Calculated properties

Calculations on YIn3N4 (space group Cm) with DFT (r2SCAN) yield a crystallographic density Dx of 6.26 g cm⁻³, a decomposition energy ΔEd (compound minus competing phases) of 80 meV atom⁻¹ and an E_coh per atom of 4.29 eV atom⁻¹.